Nb1 S4 Se2 Sn2 (#12), atomically thin sheet, 2L | optB88-vdW | density of states within about 0.2 eV of the Fermi level 0.230 states/eV per atom
As1 Ca1 Pt1 (#187), (11-20) surface plane, film thickness 10.5 Å | GGA-PBEsol | density of states within about 0.2 eV of the Fermi level 0.438 states/eV per atom
Al3 La3 Rh1 Sn2 (#189) | r²SCAN | density of states within about 0.2 eV of the Fermi level 0.371 states/eV per atom
Co1 Ir2 (#139), (001) surface plane, film thickness 10.9 Å | GGA-PBEsol | density of states within about 0.2 eV of the Fermi level 1.513 states/eV per atom | spin polarisation near the Fermi level -9.26 % | largest spin moment on one atom 1.065 μB
PdNiSn4 (P21/c), (010) surface, 3.5 Å film | GGA-PBEsol | density of states within about 0.2 eV of the Fermi level 0.767 states/eV per atom
Rh4Pd (Immm) | vdW-DF3-opt1 | density of states within about 0.2 eV of the Fermi level 1.484 states/eV per atom
Cu1 Hf1 Ni2 (#139) | HISS+SOC | density of states within about 0.2 eV of the Fermi level 0.286 states/eV per atom | mean Fermi velocity 6.526 10⁵ m/s
PtCuAl3 (P3m1), (11-20) surface, 6.3 Å film | r²SCAN | density of states within about 0.2 eV of the Fermi level 0.312 states/eV per atom
In2Ge (Fm-3m), (110) surface, 9.5 Å film | GGA-PBEsol (remark: doubtful) | density of states within about 0.2 eV of the Fermi level 0.550 states/eV per atom
Co3 Cu1 (#123), (110) surface plane, film thickness 7.0 Å | HSE (remark: doubtful: the cells may be in different spin or electronic states, so their differences needn't come from the stated change) | density of states within about 0.2 eV of the Fermi level 0.236 states/eV per atom | spin polarisation near the Fermi level -6.53 % | largest spin moment on one atom 2.240 μB
Fe1 O3 Pb1 (#148), atomically thin sheet, 2L | rev-vdW-DF2 | density of states within about 0.2 eV of the Fermi level 0.640 states/eV per atom | spin polarisation near the Fermi level -100 % | largest spin moment on one atom 1.625 μB
Sc6PtSe2 (P-62m) | HSE | density of states within about 0.2 eV of the Fermi level 0.802 states/eV per atom
Ba1 Pt1 Zn1 (#187), (11-20) surface plane, film thickness 13.2 Å | GGA-PBEsol (remark: doubtful) | density of states within about 0.2 eV of the Fermi level 0.374 states/eV per atom
Ir1 Ni1 Y2 (#38), (010) surface plane, film thickness 5.8 Å | GGA-PBEsol | density of states within about 0.2 eV of the Fermi level 0.920 states/eV per atom
Ga1 Pd1 Zr2 (#123), (110) surface plane, film thickness 8.5 Å | HSE | density of states within about 0.2 eV of the Fermi level 0.728 states/eV per atom
Cu2 Mg3 Rh1 (#123), (110) surface plane, film thickness 8.9 Å | rev-vdW-DF2 (remark: doubtful) | density of states within about 0.2 eV of the Fermi level 0.638 states/eV per atom